- initially bare Ge(100), with buckled dimers (p(2×2)), after adsorbing 3.1 S per nm², reaction S(g) → S(surface), 1.28 nm² cell: rev-vdW-DF2//r2SCAN+rVV10 (remark: r2SCAN+rVV10 missed its lab check on metals; a rebuilt layer, which a real surface needn't reach) mean energy change of the reaction on going from zero to this coverage -4.12 eV